First-principles data

monoclinic FeNi6Pt2 (space group C2/m) | DFT (r2SCAN) | magnetic moment 0.9 μB/atom
tetragonal LaMgO4Y (space group I4mm) | HSEsol | magnetic moment 0.0 μB/atom
black dioptase (CuO3Si) | r2SCAN+U+rVV10 | magnetic moment 0.0 μB/atom
Y7Ga16Sb (space group P6/mmm) | DFT (r2SCAN) | magnetic moment 0.0 μB/atom
Ca7FeHf6N14 (space group P-1) | DFT (r2SCAN) | magnetic moment 0.0 μB/atom
cubic NiSnZn (space group F-43m) | DFT (r2SCAN) | magnetic moment 0.0 μB/atom
Ni6GeAs2 (space group P-62m) | DFT (r2SCAN) | magnetic moment 0.0 μB/atom
pyrite-type CdS2 (space group Pa-3) | DFT (r2SCAN) | magnetic moment 0.0 μB/atom
CsTa8Si8N20 (space group P-6m2) | DFT (r2SCAN) (remark: the magnetic order is undecided) | magnetic moment 0.0 μB/atom
orthorhombic Al2O4Sn (space group Ama2) | DFT (r2SCAN) | magnetic moment 0.0 μB/atom
LiClF4 (space group I-4) | DFT (r2SCAN) | magnetic moment 0.0 μB/atom
triclinic AsK3O8V2 (space group P1) | DFT (r2SCAN) | magnetic moment 0.0 μB/atom
orthorhombic AlBaCuNa2Si3 (space group Pmn2_1) | r2SCANh | magnetic moment 0.0 μB/atom
orthorhombic AuBiK2 (space group Cmcm) | DFT (r2SCAN) | magnetic moment 0.0 μB/atom
Mg2NiS2O6F8 (space group C2/m) | r2SCAN+rVV10 | magnetic moment 0.0 μB/atom
orthorhombic Ge3TeZr5 (space group Aea2) | DFT (r2SCAN) | magnetic moment 0.0 μB/atom